Calculations on a Sn-on-Zn substitution (SnZn) (6-fold site) in zinc orthotitanate (Zn2TiO4) (P4322) (1 in 8) with LDA (remark: doubtful: the moment doesn't fit the electron count, so bands are partly filled on this k-mesh) yield a M_tot per cell of 1.16 μB and a largest on-site spin moment of 0.480 μB. With HSE06, we obtain for a neutral Sn monovacancy (VSn) (14-fold site) in NbCo2Sn (Pmma) (32-atom cell) a DOS within ~0.4 eV of EF of 0.219 states/eV per atom, a near-EF spin polarization of 51.78 %, a M_tot per cell of 19.89 μB and a largest on-site spin moment of 1.595 μB.